Simulation summary

1. Ga2SnTe (I-42d, #122), (1 1 0) surface, t_film = 13.1 Å: WC VBM depth below vacuum 4.45 eV
2. CNa (Immm, #71), (0 1 0) surface, t_film = 8.1 Å: HSE06 VBM depth below vacuum 6.00 eV
3. F2O2U (R-3m, #166), free-standing 2D crystal, 1 monolayer: TASK VBM depth below vacuum 9.30 eV
4. Li2BaSrBi2 (P-3m1), (11-20) surface, 4.9 Å film: HSE06 VBM depth below vacuum 3.40 eV
5. α-UO3 (P-3m1), (10-10) surface, 19.5 Å film: r2SCAN VBM depth below vacuum 7.70 eV
6. BaSn5Te6 (C2/m, #12), (0 1 0) surface, t_film = 13.6 Å: OFR2 VBM depth below vacuum 4.81 eV
7. YSc2N3 (P21/m), (100) surface, 5.6 Å film: PBEsol VBM depth below vacuum 3.02 eV
8. CaCl6CsMn (C2, #5), (1 0 0) surface, t_film = 10.4 Å: HSE06 VBM depth below vacuum 7.92 eV
9. AlB2N3 (P63/mcm, #193), free-standing 2D crystal, N = 3 layers: HSE06 VBM depth below vacuum 6.06 eV
10. GeO, S substituting for O in a sheet, 1 in 16: HISS (remark: doubtful) VBM depth below vacuum 6.41 eV
11. Li2RaSiS4 (I-42m), (100) surface, 16.5 Å film: HSE06 VBM depth below vacuum 6.51 eV
12. Na3ScF6 (P21/c), (001) surface, 16.2 Å film: HSE06 VBM depth below vacuum 9.06 eV
13. α-cristobalite O2Si (P41212, #92), (0 0 1) surface, t_film = 5.3 Å: r2SCAN VBM depth below vacuum 8.24 eV [observed: O2Si (amorphous): ionisation energy = 9.4 eV]
14. HKNaP (P3m1, #156), (11-20) surface, t_film = 7.4 Å: r2SCAN VBM depth below vacuum 2.75 eV
15. ordered Sr0.5Ca0.5I2 (P2/m, #10), free-standing 2D crystal, 1 monolayer: rVV10 VBM depth below vacuum 6.80 eV
16. ordered Sc0.4In0.6N (R3m, #160), (11-20) surface, t_film = 7.0 Å: r2SCAN VBM depth below vacuum 4.62 eV
17. Cd5Se4Te (I-4), (100) surface, 4.9 Å film: PBEsol VBM depth below vacuum 5.60 eV
18. BaBr3Rb (Pmmn, #59), (1 0 0) surface, t_film = 4.9 Å: r2SCAN+rVV10 VBM depth below vacuum 6.43 eV
19. CuO6Ta2 (P-1, #2), (1 0 0) surface, t_film = 3.6 Å: HSE06 (remark: not the ground state) VBM depth below vacuum 7.42 eV
20. In2S3 (P21/m), (010) surface, 13.6 Å film: HSE06 VBM depth below vacuum 6.54 eV
21. KNa4I5 (Immm), (100) surface, 9.2 Å film: HSE06 VBM depth below vacuum 6.25 eV
22. S5SeSr6 (C2/m, #12), (0 1 0) surface, t_film = 6.4 Å: HSE06 VBM depth below vacuum 4.21 eV
23. Sn4SeTe3 (P2/c), (110) surface, 11.1 Å film: HSE06 VBM depth below vacuum 4.26 eV
24. MgCd3Zn2S6 (P31m), (10-10) surface, 6.0 Å film: r2SCAN VBM depth below vacuum 6.50 eV